First-principles data

α-cristobalite SiO2(101) slab with single (Q3) silanols at a coverage of 4.9 nm⁻², C atom (in C2H5S; bonded to 2 H, C and S) of the adsorbed product of the step OH* + EtSH → SEt* + H2O, coverage 0.61 per nm²
functional: PBEsol ΔSCF on r2SCAN+rVV10 geometries
remark: its lab check passed, but had no case like this; the product may have lower forms
C 1s XPS binding energy referred to the vacuum level of the surface before adsorption and calibrated to a single measured peak: 291.23 eV

Mo(110), with half a layer of O in threefold hollows (2×1), C atom (bonded to 3 H and O; C-O 1.45 Å; one of 2 alike) of intact adsorbed Hf(OMe)4, coverage 0.89 per nm²
functional: r2SCAN ΔSCF on r2SCAN+rVV10 geometries
remark: its lab check passed, but had no case like this
C 1s core-level binding energy relative to EF (calibrated against one experimental peak): 285.82 eV

clean α-Al2O3(0001), C atom (bonded to 2 H, C and Zn, and to Al of the surface; C-C 1.54 Å, C-Zn 2.18 Å, C-surface Al 2.13 Å) of intact adsorbed ZnEt2, coverage 0.73 per nm²
functional: r2SCAN ΔSCF on r2SCAN+rVV10 geometries
remark: its lab check passed, but had no case like this; at best metastable, as a reacted form is lower
C 1s XPS binding energy referred to the vacuum level of the surface before adsorption and calibrated to a single measured peak: 289.68 eV

Ru(0001), with a quarter layer of O in hcp hollows (2×2), C atom (bonded to H, 2 C and Ru; one of 7 alike) of intact adsorbed Ru(EtCp)2, coverage 0.99 per nm²
functional: r2SCAN ΔSCF on r2SCAN+rVV10 geometries
remark: its lab check passed, but had no case like this; the hole is probably overscreened in this small cell
C 1s core-level binding energy relative to EF (calibrated against one experimental peak): 284.69 eV